Simulation summary

compound, space group, case, theory, remark, result, observed
Cu₂NbTi, No. 187, -, PBEsol, -, density of states within about 0.2 eV of the Fermi energy 1.002 states/eV per atom; orientationally averaged unscreened plasma frequency 4.575 eV; ωp (basal plane) 4.645 eV; c-axis unscreened plasma energy 4.431 eV; direction-averaged ρλ 9.132 10⁻¹⁶ Ω m²; ab-plane ρ × λ 8.378 10⁻¹⁶ Ω m², -
Al₂Sr, No. 227, on the lattice of LaAl2, MS2, -, density of states within about 0.2 eV of the Fermi energy 0.455 states/eV per atom, -
ScAuGe, P63mc, +1% biaxial strain in the (0001) plane, PBEsol, doubtful, density of states within about 0.2 eV of the Fermi energy 0.188 states/eV per atom, -
Ni₂LaP₂, No. 139, -, PBEsol, -, density of states within about 0.2 eV of the Fermi energy 0.363 states/eV per atom; Voigt–Reuss–Hill shear modulus 85.52 GPa; VRH Young's modulus 212.9 GPa; elastic constant C11 268.1 GPa; elastic constant C12 79.14 GPa; elastic constant C13 96.68 GPa, -
LaRu2P2, I4/mmm, -, PBEsol, -, density of states within about 0.2 eV of the Fermi energy 0.489 states/eV per atom; Voigt–Reuss–Hill shear modulus 75.90 GPa; VRH Young's modulus 189.3 GPa; elastic constant C11 310.1 GPa; elastic constant C12 123.2 GPa; elastic constant C13 83.48 GPa, -
hcp Mg, No. 194, -, r2SCAN, -, density of states within about 0.2 eV of the Fermi energy 0.386 states/eV per atom, -
Na, No. 229, -0.5% biaxial strain in the (110) plane, rVV10, -, density of states within about 0.2 eV of the Fermi energy 0.442 states/eV per atom; avg. Fermi velocity vF 10.92 10⁵ m/s; orientationally averaged unscreened plasma frequency 6.178 eV; direction-averaged ρλ 13.55 10⁻¹⁶ Ω m², "unstrained Na (bcc, Im-3m): plasma energy = 5.71 eV (optical)"
ThCr2Si2-type Pd₂LaAs₂, -, -, PBE, -, density of states within about 0.2 eV of the Fermi energy 0.317 states/eV per atom, -
HfTi₂ZrN₄, No. 99, -, PBEsol, -, density of states within about 0.2 eV of the Fermi energy 0.379 states/eV per atom; Voigt–Reuss–Hill shear modulus 170.9 GPa; VRH Young's modulus 423.9 GPa; elastic constant C11 499.0 GPa; elastic constant C12 220.1 GPa; elastic constant C13 110.5 GPa, -
Li2PtGa, F-43m, on the lattice of Li2PtAl, LDA, -, density of states within about 0.2 eV of the Fermi energy 0.330 states/eV per atom; avg. Fermi velocity vF 8.878 10⁵ m/s, -
W, No. 229, -, PBEsol, -, density of states within about 0.2 eV of the Fermi energy 0.450 states/eV per atom; avg. Fermi velocity vF 8.220 10⁵ m/s; Voigt–Reuss–Hill shear modulus 157.2 GPa; VRH Young's modulus 406.6 GPa; elastic constant C11 547.5 GPa; elastic constant C12 216.8 GPa, "shear modulus = 160.6 GPa (bcc), Young's modulus = 411 GPa (isotropic), C11 = 501 GPa (cubic, single crystal, 293 K), C12 = 204.37 GPa (cubic, single crystal, 297 K)"
CuIrMoW, No. 25, -, PBEsol, -, density of states within about 0.2 eV of the Fermi energy 0.662 states/eV per atom; avg. Fermi velocity vF 4.107 10⁵ m/s; Voigt–Reuss–Hill shear modulus 121.4 GPa; VRH Young's modulus 320.4 GPa; orientationally averaged unscreened plasma frequency 5.026 eV; direction-averaged ρλ 9.402 10⁻¹⁶ Ω m², -
CsCl-type AgLi, -, -1% biaxial strain in the (110) plane, LDA, -, density of states within about 0.2 eV of the Fermi energy 0.293 states/eV per atom; avg. Fermi velocity vF 10.18 10⁵ m/s; orientationally averaged unscreened plasma frequency 7.986 eV; direction-averaged ρλ 8.752 10⁻¹⁶ Ω m²; E_strain 1.018 meV atom⁻¹; mean biaxial stress (tension positive) -1.077 GPa, -
Ru₃Nb₂Ti, No. 123, -, LDA, -, density of states within about 0.2 eV of the Fermi energy 0.992 states/eV per atom, -
A15 Mo₃Ge, -, -, LDA, doubtful, density of states within about 0.2 eV of the Fermi energy 0.424 states/eV per atom, -
Ga₃Pt₂, No. 164, on the lattice of Pt2Al3, PBEsol, -, density of states within about 0.2 eV of the Fermi energy 0.228 states/eV per atom; orientationally averaged unscreened plasma frequency 5.258 eV; ωp (basal plane) 5.757 eV; c-axis unscreened plasma energy 4.082 eV; direction-averaged ρλ 16.44 10⁻¹⁶ Ω m²; ab-plane ρ × λ 14.20 10⁻¹⁶ Ω m², -